At the LDA level, strontium and tungsten co-doped Hf$_{0.5}$Zr$_{0.5}$O$_2$, monoclinic P21/c polymorph, 6.25% and 6.25% of cation sites respectively (stress-free, Hf$_{14}$Zr$_{14}$Sr$_2$W$_2$O$_{64}$ SQS supercell, one configuration) shows a ⟨ε^S⟩, static relative permittivity of 20.1, a smallest eigenvalue of the static ε$_r$ tensor at zero strain change of 16.3, an ε$_2$^S (static, ε$_1$^S ≤ ε$_2$^S ≤ ε$_3$^S, principal values) of 21.1 and an ε$_{max}$^S (static, largest principal value) of 22.8. According to LDA, perovskite SrHfO$_3$:Zn,Ta (1 Zn_Hf + 2 Ta_Hf per 8 f.u.) (lowest-energy arrangement among those sampled, no residual stress, space group P$\bar{1}$, pseudocubic axes a ≤ b ≤ c, single domain, 0 K, constant-strain conditions) (remark: the same calculation in r2SCAN+rVV10 missed its lab check) has an average static permittivity ⟨ε$_s$⟩ of 32.3, a static ε$_r$ (E ∥ a) of 31.8, a b-axis static dielectric constant of 33.8 and an ε$_c$(0) of 31.4. At the LDA level, Sn-doped t-ZrO$_2$ (P42/nmc, 6.25% Sn on cation sites) (polar-phase (001) in-plane lattice, ε$_∥$ = 0%, this phase in its lowest-energy epitaxial orientation, single quasirandom Zr$_{30}$Sn$_2$O$_{64}$ supercell) (remark: the same calculation in r2SCAN+rVV10 missed its lab check) shows a ⟨ε^S⟩, static relative permittivity of 47.4, a clamped static out-of-plane κ for a fourfold axis lying in the film plane of 62.1, a smallest eigenvalue of the static ε$_r$ tensor at zero strain change of 20.6, an ε$_2$^S (static, ε$_1$^S ≤ ε$_2$^S ≤ ε$_3$^S, principal values) of 56.0 and an ε$_{max}$^S (static, largest principal value) of 65.6. At the r2SCAN+rVV10 level, HfO$_2$ in the monoclinic P21/c phase, La substituting on 6.25% of cation sites and H on 3.12% of anion sites (stress-free, Hf$_{30}$La$_2$O$_{62}$H$_2$ SQS supercell, one configuration) shows a ⟨ε^S⟩, static relative permittivity of 18.0, a smallest eigenvalue of the static ε$_r$ tensor at zero strain change of 15.0, an ε$_2$^S (static, ε$_1$^S ≤ ε$_2$^S ≤ ε$_3$^S, principal values) of 18.8 and an ε$_{max}$^S (static, largest principal value) of 20.2. According to r2SCAN+rVV10 with PBEsol's Born charges and ε∞, SrZrO$_3$ (perovskite, 8 f.u. cell, 1 Zn in place of Sr) (stress-free cell, Pm, pseudocubic setting a ≤ b ≤ c, monodomain state at 0 K, mechanically clamped) (remark: this method missed its lab check; the cell is polar, so this may be a frozen ferroelectric's response) has an average static permittivity ⟨ε$_s$⟩ of 30.4, a static ε$_r$ (E ∥ a) of 30.8, a b-axis static dielectric constant of 30.5 and an ε$_c$(0) of 29.9. According to LDA, Hf$_{0.5}$Zr$_{0.5}$O$_2$ in the monoclinic P21/c phase, anion-codoped with N (3.12% of anion sites) and F (3.12% of anion sites) (stress-free, Hf$_{16}$Zr$_{16}$O$_{60}$N$_2$F$_2$ SQS supercell, one configuration) has a ⟨ε^S⟩, static relative permittivity of 18.1, a smallest eigenvalue of the static ε$_r$ tensor at zero strain change of 15.3, an ε$_2$^S (static, ε$_1$^S ≤ ε$_2$^S ≤ ε$_3$^S, principal values) of 19.0 and an ε$_{max}$^S (static, largest principal value) of 20.2. According to PBEsol, polar orthorhombic (Pca21) HfO2 with Y on 6.25% of the cation sites and W on 3.12% of the cation sites (stress-free, one quasi-random Hf29Y2WO64 cell) has a ⟨ε^S⟩, static relative permittivity of 23.2, a static relative permittivity ε$_r$ along the long axis a at constant strain of 20.6, an ε$_{22}$(0), electronic plus ionic, at fixed strain of 25.8 and an ε$_{33}$^S (static, polar axis c) of 23.1. At the LDA level, P42/nmc-phase HfO$_2$ whose cation sites are 12.5% Y and whose O sites are 3.12% vacant, the vacancies compensating the dopant (polar-phase (111) in-plane lattice, ε$_∥$ = -2%, this phase in its lowest-energy epitaxial orientation, single quasirandom Hf$_{28}$Y$_4$O$_{62}$ supercell) (remark: the same calculation in r2SCAN+rVV10 missed its lab check; the tetragonal cell is distorted, and is tetragonal only on average) shows a ⟨ε^S⟩, static relative permittivity of 36.8, a static ε^S$_{33}$ in the film frame, fourfold axis at ~55° to the film normal of 51.3, a smallest eigenvalue of the static ε$_r$ tensor at zero strain change of 24.4, an ε$_2$^S (static, ε$_1$^S ≤ ε$_2$^S ≤ ε$_3$^S, principal values) of 28.2 and an ε$_{max}$^S (static, largest principal value) of 57.7.